crystal  symmetry  theory  remark  energy of mixing ΔE_mix (reference states: Ga3AlP3Sb and In3AlP3Sb, both in space group Pmm2) [meV atom⁻¹]
InGa5Al2P6Sb2  Fmm2  LDA  doubtful: it includes the strain energy of another functional's geometry  -0.091
In5GaAl2P6Sb2  Fmm2  GGA-PBEsol  -  2.455